Simulation summary

With r2SCAN meta-GGA, we obtain for a neutral Sn-on-Ag antisite defect (Sn_{Ag}) in Au9Ag2Sn (P4/mmm, #123) (24-atom cell) a mean outward shift of the defect site's first shell of neighbours of 0.029 Å and a largest shift of a host atom of 0.053 Å.
With r2SCAN+SOC, we obtain for a neutral vacant Pt site (Va_{Pt}) in RhPt (P4/nmm, #129) (32-atom cell, Rh-rich) (remark: doubtful: it includes the strain energy of another functional's geometry) a formation energy of 1.14 eV.
Calculations on the (11-20) Ga4BAs3Sb2 surface (R3m, #160) (4.0 Å film) with vdW-DF3-opt2 (remark: doubtful: it includes the strain energy of another functional's geometry) yield a surface energy of 0.56 J/m2.
With DFT-LDA, we obtain for D024 TiPt3 a density of states within about 0.4 eV of the Fermi level of 0.598 states/eV per atom.
With vdW-DF3-opt1, we obtain for a Na-for-Sn substitution (Na_{Sn}) in Cr3Si-type Mo3Sn (1 in 8) (remark: doubtful: it includes the strain energy of another functional's geometry) a substitution energy of 3.00 eV.
With DFT (PBEsol), we obtain for the (11-20) surface of LaInAl (P-6m2) (9.5 Å film) a mean distance to the nearest neighbour of 2.958 Å, a distance between the film's outermost nuclei of 7.539 Å and a shortest distance between two atoms of 2.747 Å.
Calculations on Ba2TiMnSe6 (P-3m1) with DFT-LDA (remark: not the ground state) yield a density of states within about 0.2 eV of the Fermi level of 0.345 states/eV per atom, a spin polarisation near the Fermi level of -8.58 % and a largest spin moment on one atom of 2.709 μB.
With DFT (PBEsol), we obtain for the (0001) Mg3YSc3 surface (P6_3/m, #176) (10.5 Å film) a work function of 3.75 eV.
Calculations on CuSbSe (Pmn2_1, #31) with DFT (PBEsol) yield a bulk modulus of 80 GPa.
With r2SCAN meta-GGA, we obtain for Nb2FeB2 (P4/mbm, #127) (remark: doubtful) a formation energy of -0.65 eV/atom.
Calculations on InAlGa2As2P2 (Pm, #6) with HSE06 hybrid DFT yield a density of 4.486 g/cm³, a mean distance to the nearest neighbour of 2.420 Å, a lattice constant a of 5.678 Å, a lattice constant b of 3.999 Å, a lattice constant c of 8.039 Å and a β of the conventional cell of 90.03 °.
With r2SCAN+rVV10, we obtain for a neutral K interstitial in TlSe-type KInS2 (I4/mcm) (32-atom cell) a calculated widest gap near the Fermi level of 2.510 eV and a calculated gap between filled and empty levels of 0.000 eV.
With r2SCAN meta-GGA, we obtain for Rb2Sc2Bi2Se (I4/mmm) a lattice constant a of 5.115 Å and a lattice constant c of 18.76 Å.
Calculations on the (010) surface of GeSiCSn (Pmm2) (5.6 Å film) with DFT (PBEsol) yield a surface energy of 1.14 J/m2.
With r2SCAN meta-GGA, we obtain for a neutral vacant Zn site (Va_{Zn}) in CaAu6Zn6 (P6/mmm, #191) (39-atom cell, from the pure elements) a formation energy of 0.82 eV.
With r2SCAN+rVV10, we obtain for Hf3SnS8 (P2/m, #10) a hole mass (harmonic mean over directions) of 0.994 m_e.